Computed values

Within DD-PBE0 on HSE06 geometries, Ta on Hf's site next to a vacancy of O in HfZrO4 (Pc) (polar orthorhombic phase, Hf and Zr in alternate (001) planes, charge -2, spin 1/2, on the O site with 1 Hf and 2 Zr at a mean 2.11 Å, about C1 symmetry, nucleus: Zr with 6 O at 2.16 to 2.46 Å and 1 Ta at 2.83 Å, 2.83 Å from the atom with the most spin) is found to have a net spin on the atom (in its Voronoi cell) of 0.081 electrons.

A pair made of a titanium atom occupying a silicon lattice site and the oxygen interstitial in 4H-SiC (4H polytype, charge -1, spin 1/2, on the quasi-cubic site of Si, about Cs symmetry, nucleus: Si with 4 C at 1.87 to 1.89 Å, 5.21 Å from the atom with the most spin) was studied in HSE06 (remark: this charge is never the stable one; sensitive to the k-mesh), where its net spin on the atom (in its Voronoi cell) equals 0.006 electrons, its net s spin on the atom (in its PAW sphere) equals 0.001 electrons, its net p spin on the atom (in its PAW sphere) equals 0.001 electrons and its net d spin on the atom (in its PAW sphere) equals 0.001 electrons.

Sr on Hf's site in HfO2 (Pca21) (charge -1, spin 1/2, about C1 symmetry, nucleus: Hf with 7 O at 2.01 to 2.32 Å, 2.08 Å from the atom with the most spin) was studied in HSE06 (remark: this charge is never the stable one; the electron may be partly the host's own), where its net spin on the atom (in its Voronoi cell) equals -0.012 electrons, its net s spin on the atom (in its PAW sphere) equals -0.001 electrons, its net p spin on the atom (in its PAW sphere) equals -0.001 electrons and its net d spin on the atom (in its PAW sphere) equals -0.011 electrons.

Within r2SCAN on HSE06 geometries, a pair made of an indium atom occupying a tin lattice site and an indium atom occupying a tin lattice site in tetragonal rutile SnO2 (charge 0, spin 1, about Cs symmetry, nucleus: Sn with 6 O at 2.01 to 2.18 Å, 3.96 Å from the atom with the most spin) is found to have a net spin on the atom (in its Voronoi cell) of -0.008 electrons.

Within PBEsol on HSE06 geometries, a pair made of a hafnium atom occupying an aluminum lattice site and a missing aluminum atom in 2H-AlN (charge -1, spin 1/2, about C1 symmetry, nucleus: Hf with 5 N at 1.93 to 2.54 Å, part of the defect, 4.3 Å from the atom with the most spin) is found to have a net spin on the atom (in its Voronoi cell) of 0.000 electrons.

A pair made of a substitutional phosphorus dopant and a germanium vacancy in Ge-I (at the measured lattice, charge 0, spin 1/2, about Cs symmetry, nucleus: Ge with 4 Ge at 2.44 to 2.49 Å, 5.86 Å from the atom with the most spin, mean of 2 alike) was studied in DD-PBE0 on HSE06 geometries (remark: probably depends on the cell's size; sensitive to the k-mesh), where its net spin on the atom (in its Voronoi cell) equals 0.034 electrons.

Within r2SCAN on HSE06 geometries, a pair made of a tin atom occupying a gallium lattice site and a zinc atom occupying a gallium lattice site in β-Ga2O3 (charge +1, spin 1/2, on the Ga site with 4 O at a mean 1.84 Å and the Ga site with 6 O at a mean 2.00 Å, about Cs symmetry, nucleus: Sn with 6 O at 2.01 to 2.10 Å, part of the defect, 3.73 Å from the atom with the most spin) is found to have a net spin on the atom (in its Voronoi cell) of 0.000 electrons.

Within DD-PBE0 on HSE06 geometries, the titanium interstitial in diamond cubic Si (charge 0, spin 1, about C3v symmetry, nucleus: Si with 4 Si at 2.36 Å, 5.96 Å from the atom with the most spin, mean of 3 alike) (remark: the ground state is unsure) is found to have a net spin on the atom (in its Voronoi cell) of 0.001 electrons.

Within r2SCAN on HSE06 geometries, a copper atom occupying a hafnium lattice site in hafnon (HfSiO4) (charge -1, spin 1, about C2v symmetry, nucleus: Si with 4 O at 1.61 to 1.63 Å, 2.67 Å from the atom with the most spin) is found to have a net spin on the atom (in its Voronoi cell) of -0.003 electrons.

Within DD-PBE0 on HSE06 geometries, a molybdenum atom occupying a zirconium lattice site in m-ZrO2 (charge 0, spin 1, about C1 symmetry, nucleus: Zr with 7 O at 2.06 to 2.26 Å, 3.45 Å from the atom with the most spin) is found to have a net spin on the atom (in its Voronoi cell) of 0.004 electrons.

A pair made of a phosphorus atom occupying a nitrogen lattice site and the beryllium interstitial in wurtzite GaN (charge +1, spin 1/2, about Cs symmetry, nucleus: P with 1 Be at 2.09 Å and 4 Ga at 2.24 to 2.26 Å, part of the defect, 2.09 Å from the atom with the most spin) was studied in PBEsol on HSE06 geometries (remark: this charge is never the stable one), where its net spin on the atom (in its Voronoi cell) equals 0.029 electrons.

Within HSE06, a pair made of a chlorine atom occupying an oxygen lattice site and a gallium atom occupying an aluminum lattice site in alpha-Al2O3 (No. 167) (charge +2, spin 1/2, about C1 symmetry, nucleus: Al with 6 O at 1.83 to 1.98 Å, 1.94 Å from the atom with the most spin) is found to have a net spin on the atom (in its Voronoi cell) of -0.004 electrons, a net s spin on the atom (in its PAW sphere) of -0.002 electrons and a net p spin on the atom (in its PAW sphere) of -0.003 electrons.